Compound  System  Theory  Remark  Computed mean energy of the third-lowest impurity band in the gap (above the valence band edge) [eV]  Computed bottom of the third-lowest impurity band in the gap (above the valence band edge) [eV]  Computed top of the third-lowest impurity band in the gap (above the valence band edge) [eV]  Filling of the third-lowest impurity band in the gap [%]  Share on Pb of the third-lowest impurity band in the gap [%]  Share on Pb's neighbors of the third-lowest impurity band in the gap [%]
lead-doped 4H-SiC (P6_3mc) containing 3.0×10²¹ cm⁻³ of substitutional Pb_C (6.25% of that sublattice)  periodic array of neutral dopants, site beside 4 Si (hexagonal), at the undoped r2SCAN lattice, site symmetry 3m, no spin-orbit coupling  LAK on r2SCAN geometries  not checked against measurements; the structure may be peculiar to so small a cell; another form is close in energy, and other methods may prefer it; the doped cell is a semimetal  2.25  1.68  3.25  81  32  25